{"compound": "B2 Co1 Mg2 Rh5", "space_group": "P4/mbm", "system": "neutral Mg vacancy, 40-atom cell", "method": "PBEsol", "density of states within about 0.4 eV of the Fermi level [states/eV per atom]": 0.613, "spin polarisation near the Fermi level [%]": -31.13, "net spin moment of the cell [μB]": 10.94, "largest spin moment on one atom [μB]": 2.039}
{"compound": "Ba1 Sb1 Tl1", "space_group": "P6_3mc", "method": "PBEsol", "computed smallest direct gap [eV]": 1.040}
{"compound": "ordered Ga2.5Al1.5N3P", "space_group": "Cm", "method": "HSE06", "density of states within about 0.4 eV of the Fermi level [states/eV per atom]": 0.008}
{"compound": "Al1 As3 Ga2", "space_group": "Cc", "method": "HSE06", "lattice constant a [Å]": 12.02, "lattice constant b [Å]": 6.942, "lattice constant c [Å]": 7.720, "density [g/cm³]": 4.719, "mean distance to the nearest neighbour [Å]": 2.457, "β of the conventional cell [°]": 121.3}
{"compound": "NbW2S3Te3", "space_group": "Cm", "system": "sheet, 1 layer", "method": "TASK", "density of states within about 0.2 eV of the Fermi level [states/eV per atom]": 0.375}
{"compound": "Ca1 Ge1 Rh1 Si2", "space_group": "I4mm", "method": "PET-OMAD-S (machine-learned potential)", "elastic constant C44 [GPa]": 36.24, "Poisson's ratio (Hill average)": 0.364, "longitudinal speed of sound in a polycrystal [km/s]": 5.143, "transverse speed of sound in a polycrystal [km/s]": 2.378, "elastic Debye temperature [K]": 307.3}
{"compound": "B1 F5 Zn1", "space_group": "C2/c", "system": "Au replacing Zn, 1 in 4", "method": "PBEsol", "computed widest gap near the Fermi level [eV]": 3.084, "computed gap between filled and empty levels [eV]": 0.673}
{"compound": "Ag2 Ra1 Se4 Sn1", "space_group": "I222", "method": "r2SCAN", "hole mass (harmonic mean over directions) [m_e]": 0.404}
{"compound": "Cu1 Ga1 Zr1(110)", "space_group": "F-43m", "system": "10.5 Å film", "method": "PBEsol", "work function [eV]": 4.0}
{"compound": "AuSn2Sb", "space_group": "R-3m", "system": "(10-10) surface, 4.8 Å film", "method": "PBEsol", "work function [eV]": 4.2}
{"compound": "Ag2 Au1 Sn4", "space_group": "C2/m", "method": "PBEsol", "formation energy [eV/atom]": -0.1}
{"compound": "Au1 Se3 Sr1 Y1", "space_group": "P2_1/m", "method": "GAM", "electron effective mass [m_e]": 0.27}